DFT results

crystal, space group, case, theory, DOS within ~0.4 eV of EF [states/eV per atom]
BaCaTa2O6, "P4/mmm, tetragonal", "neutral F interstitial (F_i), calculated in a cell of 30 atoms", DFT-PBEsol, 0.222
TiPt4Se10, "P-3m1, trigonal", -, HISS, 0.086